| compound | symmetry | system | theory | remark | total energy per atom referenced to zero strain [meV atom⁻¹] |
|---|---|---|---|---|---|
| Hg2SSe | P-4m2 | +1% biaxial strain in the (001) plane | revPBE | doubtful: it includes the strain energy of another functional's geometry | -0.402 |